Calculated properties

compound, functional, remark, "standard deviation over sites beside voids of the lowest single-hop barrier (charge 0, H2 moves to another place) [eV]", "standard deviation over sites beside voids of the lowest single-hop barrier (charge 0, from H2 to one H on metal and a hydroxyl) [eV]"
H₂ interstitial in amorphous In₂O₃, DD-PBE0, a learned potential made the glass; not checked against measurements, 0.37, 0.03